First-principles data

## LuScZnIn (I4/mmm)
PET-MAD-S 1.6 (machine-learned potential) results
atomic volume: 21.5 Å^3/atom

## CoRhPt4Al6 (I4/mmm)
revTPSS results
DOS within ~0.4 eV of E_F: 0.373 states/eV per atom

## BaCaY₄O₈ (F4̄3m)
r²SCAN results
ε_∞ (isotropic average): 3.567
zero-frequency electronic refractive index (directional average): 1.889
Δn (n_e − n_o): 0.000

## Ba₂AgP (R3m)
r²SCAN results
lattice parameter a: 4.663 Å
cell length c: 24.51 Å
ρ_calc: 4.462 g/cm3
average nearest-neighbor distance ⟨d_NN⟩: 3.278 Å

## ScInN2 (I41/amd), at 7.5 GPa
r²SCAN results
lowest zone-centre optic mode frequency (negative when imaginary): 151.4 cm^-1
average κ_L at room temperature: 19.76 W m⁻¹ K⁻¹
phonon thermal conductivity κ_ph in the plane normal to c at room temperature: 20.39 W m⁻¹ K⁻¹
lattice thermal conductivity κ_L along c at room temperature: 18.50 W m⁻¹ K⁻¹
isotropic average of the lattice thermal conductivity tensor at room temperature in the absence of isotopic disorder: 19.78 W m⁻¹ K⁻¹

## galena (lead monosulfide) (Fm3̄m), (111)-plane biaxial strain: -2%
PET-OMAD-S (machine-learned potential) results
lowest zone-centre optic mode frequency (negative when imaginary): 65.22 cm^-1

## BAlIn₂N₃P (Amm2)
r²SCAN results
m_e*: 0.16 mₑ

## YHBrI (P6₃mc)
r²SCAN+rVV10 results
hole effective mass (harmonic mean over directions): 0.929 mₑ

## bismuth oxytelluride (Bi₂O₂Te) (I4/mmm), uniaxial [001] strain of +2%
r²SCAN results
remark: without LO-TO splitting
top zone-centre optical mode: 395 cm^-1

## LuTi2TaO8 (I-4m2)
LDA results
remark: doubtful: it includes the strain energy of another functional's geometry
formation energy from the elements: -3.38 eV atom⁻¹

## Mg₂La₂Pd (I4/mmm)
r²SCAN results
lowest zone-centre optic mode frequency (negative when imaginary): 49.38 cm^-1

## TiSiO4 (I-4)
GGA-PBEsol results
VRH shear modulus G: 25.39 GPa
E_VRH: 70.36 GPa
stiffness matrix element C11: 140.9 GPa
stiffness matrix element C12: 73.41 GPa
stiffness matrix element C13: 91.95 GPa

## ReSTe (F4̄3m)
HSE results
theoretical band gap: 0.54 eV

## IrIn₂ (P4/mmm)
r²SCAN results
DOS within ~0.2 eV of E_F: 0.268 states/eV per atom
Fermi velocity averaged over the Fermi surface: 8.613 10⁵ m/s
direction-averaged ω_p: 5.163 eV
ω_p (basal plane): 4.896 eV
Drude ħω_p (c-axis component): 5.660 eV
product of resistivity and electron mean free path, averaged over directions: 16.64 10⁻¹⁶ Ω m²

## alpha-titanium
WC results
DOS within ~0.4 eV of E_F: 1.288 states/eV per atom

## ScMoN₃ (Pmc2₁)
PET-OMat-S+D3(BJ) (machine-learned potential) results
atomic volume: 11.8 Å^3/atom

## TaTiW6 (Cmmm)
r²SCAN+SOC results
formation energy from the elements: -0.06 eV atom⁻¹

## Rb₂InBiBr₆ (R3)
GW (G0W0@PBE) results
theoretical band gap: 2.92 eV

## chalcopyrite cadmium tin diarsenide (I4̄2d), uniaxial [110] strain of +2%
HISS results
remark: doubtful: the k-mesh, or the interpolation on it, may be too coarse
energy relative to the unstrained structure: 3.228 meV atom⁻¹
tension-positive uniaxial stress: 1.747 GPa

## InGa₂AlAs₄ (Amm2)
GGA-PBEsol results
lowest zone-centre optic mode frequency (negative when imaginary): 44.70 cm^-1
average κ_L at room temperature: 18.61 W m⁻¹ K⁻¹
isotropic average of the lattice thermal conductivity tensor at room temperature in the absence of isotopic disorder: 18.74 W m⁻¹ K⁻¹

## NiCu₂Sn₄ (C2/m)
r²SCAN results
atomic volume: 18.9 Å^3/atom

## Ir₂CuAl₄ (R3̄m), shear strain of +0.75% between the [11̄00] and [112̄0] directions
r²SCAN results
DOS within ~0.2 eV of E_F: 0.232 states/eV per atom
energy relative to the unstrained structure: 0.213 meV atom⁻¹
tangential stress: 0.625 GPa

## LaLu3N2Se2F2 (Cm)
PET-MAD-S 1.6 (machine-learned potential) results
bulk modulus B: 71 GPa

## MoCuAl₂ (P4/mmm)
GGA-PBEsol results
longitudinal sound velocity v_l (polycrystalline): 6.479 km/s
isotropic aggregate V_S: 3.542 km/s
elastic-constant Debye temperature T_D: 490.4 K